Simulation summary

(11-20) wurtzite magnesium telluride surface (P6_3mc), 11.4 Å thick by HSE06 => electron affinity (EA) 2.97 eV
(100) In2GaP3 surface (I-4m2), 4.0 Å thick by HSE06@PBE => electron affinity (EA) 3.48 eV
(001) rock-salt cesium bromide surface, 7.2 Å thick by LDA => electron affinity (EA) 0.93 eV
wurtzite ZnS (P63mc), (11-20) surface, 3.8 Å film by r²SCAN => electron affinity (EA) 2.91 eV [experimental value: ZnS (cubic, F-43m): electron affinity 3.9 eV (298 K)]
BiSbTe3 (R3m), sheet, 2 layers by LDA => electron affinity (EA) 4.66 eV
Li2SnN2 (P-3m1), (10-11) surface, 10.1 Å film by PBE => electron affinity (EA) 2.61 eV
alpha-cristobalite SiO2 (P41212), (100) surface, 10.1 Å film by revTPSS => electron affinity (EA) 4.51 eV [experimental value: SiO2 (amorphous): electron affinity 0.9 eV (300 K, approximate)]
WMoS2Se2 (Pm), freestanding sheet, 2-layer-thick film by HSE06@PBE => electron affinity (EA) 3.67 eV
HfTiO4 (Pmc21), (110) surface, 3.6 Å film by LDA+U => electron affinity (EA) 3.48 eV
(100) SnGeO4 surface (Cmmm), 12.9 Å thick by PBE+D3 => electron affinity (EA) 7.12 eV
lithium iodide, (110)-oriented slab, t ≈ 10 Å, outermost Li atoms replaced with Ag by LDA => electron affinity (EA) 4.52 eV
(111) potassium sulfide surface (Fm-3m), 8.5 Å thick by HSE06@PBE => electron affinity (EA) 1.04 eV
antimony trisulfide (Pnma), freestanding sheet, 3-layer-thick film by PBE+D3(BJ) => electron affinity (EA) 4.16 eV
(110) xenotime-type lutetium phosphate surface, 9.6 Å thick by HSE06@PBE => electron affinity (EA) 2.37 eV
(100) polar orthorhombic zirconia surface, 10.5 Å thick by PBEsol => electron affinity (EA) 3.80 eV [experimental value: ZrO2 (phase not stated): electron affinity 2.5 eV]
(010) Cd3SeTe2 surface (Imm2), 6.9 Å thick by PBE => electron affinity (EA) 3.97 eV
β-gallium(II) sulfide (P6_3/mmc), freestanding sheet, 3-layer-thick film by PBEsol+D3 => electron affinity (EA) 3.91 eV
(11-20) lanthanum yttrium oxide surface (P3m1), 5.7 Å thick by HSE06@PBE => electron affinity (EA) 1.18 eV
In3TeSeS (Cm), freestanding sheet, 2-layer-thick film by PBE+D3(BJ) (remark: doubtful) => electron affinity (EA) 4.39 eV
HfZrN2I2 (R3m), sheet, 3 layers by r2SCAN+rVV10 (remark: doubtful) => electron affinity (EA) 4.24 eV
gamma-gallium selenide, freestanding sheet, layer number N = 1 by PBE+D3(BJ) => electron affinity (EA) 3.80 eV [experimental value: GaSe (phase not stated): electron affinity 3.35 eV]
BiSbSeTe2 (R3m), freestanding sheet, 2-layer-thick film by HSE06 (remark: doubtful) => electron affinity (EA) 4.33 eV
Ta2Se5 (Pmmn), freestanding sheet, layer number N = 1 by PBE => electron affinity (EA) 5.32 eV
HfZrO4 (I-4m2), (100) surface, 8.0 Å film by vdW-DF-C09 => electron affinity (EA) 2.87 eV
chalcopyrite AgGaS2 (I-42d), (110) surface, 10.2 Å film by PBE => electron affinity (EA) 4.38 eV
Sn5ZnO6 (Pm), freestanding sheet, 2-layer-thick film by r2SCAN+D3(BJ) (remark: doubtful) => electron affinity (EA) 3.04 eV
Ge3AsP2, freestanding sheet by PBE (remark: doubtful) => electron affinity (EA) 3.98 eV
(11-20) In2GaN2As surface (P3m1), 3.6 Å thick by PBEsol => electron affinity (EA) 3.84 eV
(001) strontium hafnate surface (Pnma), 5.7 Å thick by PBE => electron affinity (EA) 1.97 eV
MgGeN2 (P3m1), (11-20) surface, 9.6 Å film by r²SCAN => electron affinity (EA) 3.78 eV
(110) zinc-blende gallium phosphide surface (F-43m), 9.6 Å thick by HSE06@PBE => electron affinity (EA) 4.11 eV [experimental value: electron affinity 3.45 eV (single crystal, (110) face, cleaved surface, approximate preliminary value, photoemission)]
WSeTe, freestanding sheet by PBEsol (remark: doubtful) => electron affinity (EA) 3.87 eV